Simulation summary

PBE run on manganese cobalt fluoride (MnCoF4) (Cmm2), uniaxial strain ε = +0.8% along [010] finished: maximum first-shell Mn–neighbour separation r_max = 2.154 Å, mean transverse strain ε_trans = -0.151 %